| Formula | Symmetry | Method | Result |
|---|---|---|---|
| tetragonal Nb3Ge | I-4, no. 82 | DFT-r2SCAN | ε2^inter(3 eV) 18; ε2^inter(5 eV) 11 |
| orthorhombic ZrPtSb | Pnma, no. 62 | DFT-r2SCAN | ε2^inter(3 eV) 15; ε2^inter(5 eV) 9.4 |
| orthorhombic Ti2Ir3Al | Cmmm, no. 65 | DFT-r2SCAN | ε2^inter(0.5 eV) 68; ε2^inter(0.75 eV) 30; ε2^inter(1 eV) 16; ε2^inter(1.25 eV) 15; ε2^inter(1.5 eV) 13; ε2^inter(2 eV) 18 |
| tetragonal Sr2YPd4Ge3 | P-4m2, no. 115 | DFT-r2SCAN | ε2^inter(0.5 eV) 62; ε2^inter(0.75 eV) 43; ε2^inter(1 eV) 28; ε2^inter(1.25 eV) 23; ε2^inter(1.5 eV) 18; ε2^inter(2 eV) 12 |
| Mg3PtIn | Pmmn | DFT-r2SCAN | ε2^inter(3 eV) 7.4; ε2^inter(5 eV) 3.3 |
| rhombohedral Mg2Pd3Sn2 | R3m, no. 160 | DFT-r2SCAN | ε2^inter(3 eV) 6.8; ε2^inter(5 eV) 5.6 |
| Sc5ZrRu6 | Immm | DFT-r2SCAN | ε2^inter(0.5 eV) 38; ε2^inter(0.75 eV) 16; ε2^inter(1 eV) 5.8; ε2^inter(1.25 eV) 3.5; ε2^inter(1.5 eV) 6.7; ε2^inter(2 eV) 11 |
| monoclinic Au8Ga2Sn | C2/m, no. 12 | DFT-r2SCAN | ε2^inter(0.5 eV) 104; ε2^inter(0.75 eV) 66; ε2^inter(1 eV) 46; ε2^inter(1.25 eV) 38; ε2^inter(1.5 eV) 30; ε2^inter(2 eV) 16 |